Computed values

compound	system	method	peak displacement of the struck atom (42.8 eV recoil) [angstrom]	peak displacement of the struck atom (51.4 eV recoil) [angstrom]	peak displacement of the struck atom (61.6 eV recoil) [angstrom]	peak displacement of the struck atom (74 eV recoil) [angstrom]	peak displacement of the struck atom (81 eV recoil) [angstrom]	peak displacement of the struck atom (88.7 eV recoil) [angstrom]
Al2O3	recoiling Al atom, corundum structure, bonded to 6 O, 190-atom cell at 0 K, kicked along [1 -0.1 -0.9 0.02], 42° from pointing at a bonded neighbour, on a line that passes 0.5 Å from the Al atom 2.8 Å ahead	r2SCAN molecular dynamics	1.91	2.05	2.21	2.40	2.52	2.91